crystal & symmetry & theory & Re(ε) at 633 nm & imaginary part of the dielectric function at 633 nm \\
\hline
Sc$_{4}$Se$_{2}$S & Cmmm & r²SCAN & -6.4 & 13 \\